DFT results

When cubic double perovskite MoCaBa2O6 is calculated with r²SCAN, the dE_g/dP is 12.3 meV/GPa, the computed change in band gap per unit volumetric strain is -1.51 eV, the computed aV (lowest direct gap) is -1.56 eV and the bulk modulus −V(∂P/∂V) is 123 GPa.

We ran r²SCAN+rVV10 on RbCu2Br3 [Cmcm] and found that its dE_g/dP is 64.8 meV/GPa, its computed change in band gap per unit volumetric strain is -1.17 eV, its computed aV (lowest direct gap) is -1.17 eV and its bulk modulus −V(∂P/∂V) is 18.1 GPa.

We ran r²SCAN+rVV10 on Rb2PdTe2 [Immm] and found that its dE_g/dP is -22.6 meV/GPa, its computed change in band gap per unit volumetric strain is 0.56 eV, its computed aV (lowest direct gap) is -0.92 eV and its bulk modulus −V(∂P/∂V) is 25.0 GPa.

We ran r²SCAN+U on Mn3As2O8 [P21/c] and found that its dE_g/dP is -17.1 meV/GPa, its computed change in band gap per unit volumetric strain is 1.33 eV, its computed aV (lowest direct gap) is 1.51 eV, its logarithmic volume derivative of the magnetic moment is 0.05 and its bulk modulus −V(∂P/∂V) is 77.9 GPa.

When SrSO3 [P21/m] is calculated with r²SCAN, the dE_g/dP is -16.2 meV/GPa, the computed change in band gap per unit volumetric strain is 1.00 eV, the computed aV (lowest direct gap) is 0.90 eV and the bulk modulus −V(∂P/∂V) is 61.7 GPa.

We ran r²SCAN+rVV10 on AgVP2Se6 [P1] and found that its dE_g/dP is -59.2 meV/GPa, its computed change in band gap per unit volumetric strain is 1.52 eV, its computed aV (lowest direct gap) is 0.53 eV, its logarithmic volume derivative of the magnetic moment is 0.10 and its bulk modulus −V(∂P/∂V) is 25.6 GPa.

We ran r²SCAN+rVV10 on SnMg3Cs2As4 [Cm] and found that its dE_g/dP is 29.2 meV/GPa, its computed change in band gap per unit volumetric strain is -0.99 eV, its computed aV (lowest direct gap) is -0.99 eV and its bulk modulus −V(∂P/∂V) is 34.0 GPa.

When PtBaO2 [Cmcm] is calculated with r²SCAN, the dE_g/dP is -145 meV/GPa, the computed change in band gap per unit volumetric strain is 8.69 eV, the computed aV (lowest direct gap) is 8.69 eV and the bulk modulus −V(∂P/∂V) is 59.7 GPa.

We ran r²SCAN on VSrTlO4 [P212121] and found that its dE_g/dP is -41.4 meV/GPa, its computed change in band gap per unit volumetric strain is 2.67 eV, its computed aV (lowest direct gap) is 2.60 eV and its bulk modulus −V(∂P/∂V) is 64.5 GPa.

We ran r²SCAN+U on Ni3Mn2Nb(PO4)6 [P1] and found that its dE_g/dP is 12.2 meV/GPa, its computed change in band gap per unit volumetric strain is -1.29 eV, its computed aV (lowest direct gap) is -0.33 eV, its logarithmic volume derivative of the magnetic moment is 0.91 and its bulk modulus −V(∂P/∂V) is 106 GPa.

We ran r²SCAN on TiMn2S4 [C2/m] and found that its dE_g/dP is -29.9 meV/GPa, its computed change in band gap per unit volumetric strain is 2.08 eV, its computed aV (lowest direct gap) is 0.43 eV, its logarithmic volume derivative of the magnetic moment is 0.30 and its bulk modulus −V(∂P/∂V) is 69.5 GPa.

We ran r²SCAN on PdSrP6 [C2/m] and found that its dE_g/dP is 103 meV/GPa, its computed change in band gap per unit volumetric strain is -3.57 eV, its computed aV (lowest direct gap) is -1.87 eV and its bulk modulus −V(∂P/∂V) is 34.6 GPa.

When MgVF6 [P-1] is calculated with r²SCAN+U, the dE_g/dP is 13.3 meV/GPa, the computed change in band gap per unit volumetric strain is -0.24 eV, the computed aV (lowest direct gap) is 0.30 eV, the logarithmic volume derivative of the magnetic moment is 0.00 and the bulk modulus −V(∂P/∂V) is 17.7 GPa.

When stibnite-type BiSbSe3 is calculated with r²SCAN+rVV10, the dE_g/dP is -120 meV/GPa, the computed change in band gap per unit volumetric strain is 3.23 eV, the computed aV (lowest direct gap) is 3.16 eV and the bulk modulus −V(∂P/∂V) is 26.9 GPa.

When Ca9Y3Co4O24 [P1] is calculated with r²SCAN+U, the dE_g/dP is -20.7 meV/GPa, the computed change in band gap per unit volumetric strain is 2.31 eV, the logarithmic volume derivative of the magnetic moment is 0.94 and the bulk modulus −V(∂P/∂V) is 112 GPa.

We ran r²SCAN on ScInTeO6 [P312] and found that its dE_g/dP is 38.2 meV/GPa, its computed change in band gap per unit volumetric strain is -6.07 eV, its computed aV (lowest direct gap) is -5.13 eV and its bulk modulus −V(∂P/∂V) is 159 GPa.